Within DFT-r2SCAN, cubic K4SrU3O12 (Im-3m, #229) is found to have a magnetic moment of 0.0 μB/atom.
Within DFT-r2SCAN, orthorhombic Sc2CoP (Amm2, #38) is found to have a magnetic moment of 0.0 μB/atom.
Within DFT-r2SCAN, SrGaGe2 (Cmcm) is found to have a magnetic moment of 0.0 μB/atom.
Within DFT-HSE06, CuZn2GaTe4 (I-42m) is found to have a magnetic moment of 0.0 μB/atom.